Simulation summary

With LDA, we obtain for a neutral La monovacancy (VLa) (site 1 of 4) in H-type La2Si2O7 (pure-element reservoirs, 44-atom supercell) (remark: doubtful: it includes the strain energy of another functional's geometry) a defect formation energy of 15.71 eV. Calculations on a neutral interstitial B atom (B_i) in PdCu4 in C2/m, #12 (30-atom host supercell, Pd-rich regime) with r²SCAN yield a defect formation energy of 1.36 eV. Calculations on a neutral Au-on-Ca antisite defect (AuCa) in CaMg2Au2 in P4/mmm, #123 (pure-element reservoirs, 30-atom supercell) with PET-OMAD-S (machine-learned potential) (remark: doubtful: the cell's symmetry or starting geometry may have kept it from a lower structure) yield a defect formation energy of 2.57 eV. With PBEsol, we obtain for a neutral yttrium antisite on the radium site in tetragonal radium yttrium osmium oxide (Ra<sub>2</sub>YOsO<sub>6</sub>) in #139 (40-atom cell, from the pure elements) (remark: not the ground state; doubtful: the cell isn't fully relaxed) a defect formation energy of 0.52 eV. Calculations on a neutral Sb monovacancy (VSb) in Sr4Bi2Sb in I-42d, #122 (pure-element reservoirs, 28-atom supercell) with r2SCAN+SOC (remark: doubtful: it includes the strain energy of another functional's geometry) yield a defect formation energy of 1.51 eV. With r²SCAN, we obtain for a neutral As-on-P antisite defect (AsP) (next to 3 As, 2 Nb and 1 Ta) in Ta2Nb2As5P3 in Cm, #8 (pure-element reservoirs, 36-atom supercell) a defect formation energy of 0.27 eV. With HSE06, we obtain for a neutral Ti-on-Nb antisite defect (TiNb) in Y2TiNbSi2 in P-4m2, #115 (pure-element reservoirs, 24-atom supercell) (remark: doubtful: it includes the strain energy of another functional's geometry) a defect formation energy of -0.18 eV. Calculations on a neutral Sb monovacancy (VSb) in Hf5Co2Sb in Fmmm, #69 (pure-element reservoirs, 32-atom supercell) with r²SCAN yield a defect formation energy of 4.06 eV. Calculations on a neutral Al-on-Ga antisite defect (AlGa) (4-fold site) in Ba2AuGa3Al4 in P-4m2, #115 (pure-element reservoirs, 30-atom supercell) with PET-OMat-S (machine-learned potential) yield a defect formation energy of 0.19 eV. Calculations on a neutral N interstitial in VNi2Al3 in P4/mmm (24-atom cell, from the pure elements) with PET-MAD-S 1.6 (machine-learned potential) yield a defect formation energy of -2.21 eV. With PBEsol, we obtain for a neutral Sc-on-Rh antisite defect (ScRh) in Sc3RhGa2 in P4/mmm, #123 (pure-element reservoirs, 24-atom supercell) a defect formation energy of 2.86 eV. With r²SCAN, we obtain for a neutral Al-on-Ru antisite defect (AlRu) (next to 6 Al, 6 Ru and 2 Ta) in TaRu5Al4 in P-1, #2 (pure-element reservoirs, 30-atom supercell) a defect formation energy of 0.55 eV. With PBEsol, we obtain for a neutral Pd monovacancy (VPd) (site 3 of 4) in Pd3Bi in Pmma, #51 (32-atom host supercell, Bi-rich regime) a defect formation energy of 0.38 eV. Calculations on a neutral S vacancy (site 2 of 6) in MgCd4HgS6 in Cm (36-atom cell, from the pure elements) with HSE06 yield a defect formation energy of 3.19 eV. With vdW-DF, we obtain for a neutral La monovacancy (VLa) in BaLaBi in I4/mmm, #139 (pure-element reservoirs, 30-atom supercell) (remark: doubtful: it includes the strain energy of another functional's geometry) a defect formation energy of 0.42 eV. Calculations on a neutral Au monovacancy (VAu) (next to 10 Au and 2 Ti) in TiAu8 in I4/mmm, #139 (27-atom host supercell, Au-rich regime) with PBEsol yield a defect formation energy of 0.88 eV.